First-principles data

We ran HSE03 on tetragonal Rh2ZnPtBi8 in I4/mmm and found that its density of states within about 0.4 eV of the Fermi level is 0.307 states/eV per atom.
We ran optB88-vdW on Ti2NbMoS8 in Pmm2 and found that its density of states within about 0.4 eV of the Fermi level is 0.499 states/eV per atom.
When Hf3ZrRu4 in C2/m is calculated with HISS, the density of states within about 0.4 eV of the Fermi level is 0.127 states/eV per atom.
We ran HSE on Hf3Mo4N7 in C2/m and found that its density of states within about 0.4 eV of the Fermi level is 0.284 states/eV per atom.
When orthorhombic Cu3Pt9Al4 in Amm2 is calculated with r²SCAN, the density of states within about 0.4 eV of the Fermi level is 0.335 states/eV per atom.
We ran optPBE-vdW on tetragonal Ti2FeIr2CuGa2 in P-4m2 (P-4m2 site ordering, fraction of unlike pairs = 100%) and found that its density of states within about 0.4 eV of the Fermi level is 0.583 states/eV per atom.
When tetragonal ZrMnRh2 in P4/mmm is calculated with HLE17, the density of states within about 0.4 eV of the Fermi level is 0.421 states/eV per atom and the largest spin moment on one atom is 4.241 μB.
When ZrNiSi in Pnma is calculated with r²SCAN (remark: doubtful: the average over energy may be far from the value at the Fermi level itself, and can even change the other way), the density of states within about 0.4 eV of the Fermi level is 0.427 states/eV per atom.
When Ti5SSe5Te4 in P3m1 (on the lattice of Hf5SSe5Te4) is calculated with HSE06+D3(BJ), the density of states within about 0.4 eV of the Fermi level is 0.331 states/eV per atom.
When trigonal IrGe4 in P3121 (-1.5% equibiaxial strain in (0001)) is calculated with N12, the density of states within about 0.4 eV of the Fermi level is 0.254 states/eV per atom.
We ran HSE on orthorhombic Cu2ZnGeSTe3 in Amm2 (at 6 GPa) and found that its density of states within about 0.4 eV of the Fermi level is 0.157 states/eV per atom.
We ran LDA on Ru5Co2 in C2/m (spins parallel) and found that its density of states within about 0.4 eV of the Fermi level is 1.173 states/eV per atom, its spin polarisation near the Fermi level is -13.76 % and its largest spin moment on one atom is 1.404 μB.
We ran vdW-DF2 on Ti10PdPt in C2/m and found that its density of states within about 0.4 eV of the Fermi level is 1.585 states/eV per atom.
When tetragonal Sc2Pt9Ga in P4/mmm is calculated with PBEsol+SOC, the density of states within about 0.4 eV of the Fermi level is 0.606 states/eV per atom.
We ran r²SCAN on triclinic Ta4Nb7 in P-1 (at 3 GPa) and found that its density of states within about 0.4 eV of the Fermi level is 1.339 states/eV per atom.
When orthorhombic CoNiSi in Pnma (at 20 GPa) is calculated with r²SCAN, the density of states within about 0.4 eV of the Fermi level is 0.702 states/eV per atom.
We ran OFR2 on C6H12AgN2O8 in P-1 and found that its density of states within about 0.4 eV of the Fermi level is 0.097 states/eV per atom.
When C14 TiCr2 in P63/mmc (-2% equibiaxial strain in (0001)) is calculated with r2SCAN+rVV10, the density of states within about 0.4 eV of the Fermi level is 0.697 states/eV per atom, the energy relative to the unstrained cell is 11.25 meV/atom and the mean in-plane stress, positive in tension is -6.798 GPa.
When tetragonal LaCoGe in P4/nmm (AFM stacking of FM (110) layers) is calculated with vdW-DF-cx, the density of states within about 0.4 eV of the Fermi level is 0.820 states/eV per atom and the largest spin moment on one atom is 0.358 μB.
When triclinic SrCaPdNiAs4 in P1 is calculated with vdW-DF-cx, the density of states within about 0.4 eV of the Fermi level is 0.383 states/eV per atom.
When orthorhombic Cu4ZnCdAl2Te8 in Amm2 (+1% equibiaxial strain in (001)) is calculated with vdW-DF2, the density of states within about 0.4 eV of the Fermi level is 0.496 states/eV per atom.
When orthorhombic Hf11Mo in Immm is calculated with GGA-PBEsol, the density of states within about 0.4 eV of the Fermi level is 1.168 states/eV per atom, the shear modulus (Hill average) is 36.42 GPa, the Young's modulus (Hill average) is 98.68 GPa, the Poisson's ratio (Hill average) is 0.355, the longitudinal speed of sound in a polycrystal is 3.452 km/s and the transverse speed of sound in a polycrystal is 1.637 km/s.
When TaSi6CGe6 in Cm is calculated with SCAN, the density of states within about 0.4 eV of the Fermi level is 0.287 states/eV per atom.
We ran r²SCAN on monoclinic ZrIrSi in P21/m and found that its density of states within about 0.4 eV of the Fermi level is 0.515 states/eV per atom and its energy relative to the P-62m structure is 5.69 meV/atom.